With r2SCAN+rVV10 with HSE06 band edges, we obtain for interstitial O in SrBi2O4 (C2/m) a classical barrier to nonradiative capture (hole capture at charge -1) of 0.39 eV and an emission peak if radiative (hole capture at charge -1) of 1.18 eV. With r2SCAN with spin–orbit coupling, we obtain for holes in BiSb3Te6 (Cm) (remark: The undoped crystal's own electrons and holes change the coefficient by 10 μV/K or more up to 10¹⁸ per cm³ at 300 K, up to 10¹⁹ at 600 K and up to 10²⁰ at 900 K, and the second set's often at heavier doping and lower temperature too. Those values hang on the gap, and on giving electrons and holes the same relaxation time. r2SCAN usually makes a gap too narrow. HSE06 gives these bands a gap of 0.12 eV) a Seebeck coefficient at 900 K (doping 1e+21 per cm³) of 90 μV/K.